With r2SCAN ΔSCF on HSE06 geometries, we obtain for a Si atom (bonded to 2 O at 1.61 to 1.62 Å, 1 N at 1.83 Å and 1 Si at 2.33 Å; 2.3 Å from the defect's centre; 0.9 Å into the amorphous Si4O5N2 from the interface) at interstitial H (charge +1; 1.7 Å into the amorphous Si4O5N2 from the interface) in a stack of Si4O5N2/Si(001) interface (remark: atoms' shifts narrowly missed their lab check; one small model of the interface; the frozen core made Si's shifts 12% too large in test molecules) a Si 2p binding energy shift with respect to the same atom without the defect of 1.16 eV.